Within HSE06 hybrid DFT, Pd on Si's site in 4H-SiC (P63mc) (4H polytype, charge +1, spin 1/2, on the hexagonal site of Si, about C3v symmetry, nucleus: Si with 4 C at 1.87 to 1.88 Å, 5.01 Å from the atom with the most spin, mean of 3 alike) (remark: the isotropic part lacks core polarization) is found to have an isotropic ²⁹Si hyperfine coupling a of -11.8 MHz and an axial ²⁹Si hyperfine coupling b (A∥ = a + 2b) of -1.36 MHz.
Within PBEsol on HSE06 geometries, Rh(i) in diamond cubic silicon (Fd-3m) (charge +1, spin 1, about Td symmetry, nucleus: Si with 4 Si at 2.35 to 2.36 Å, 4.54 Å from the atom with the most spin, mean of 12 alike) (remark: not a gapped ground state in this method; the isotropic part lacks core polarization) is found to have an isotropic ²⁹Si hyperfine coupling a of -4.37 MHz and an axial ²⁹Si hyperfine coupling b (A∥ = a + 2b) of -0.94 MHz.